Simulation summary

Within DFT (PBEsol), Ge substituting for Nb in D022 NbPd3 in I4/mmm (1 in 9) is found to have a density of states within about 0.4 eV of the Fermi energy of 0.495 states/eV per atom. a EuLi2GeS4(100) slab in I-42m (16.2 Å film) was studied in DFT (PBEsol), where its IP equals 4.46 eV.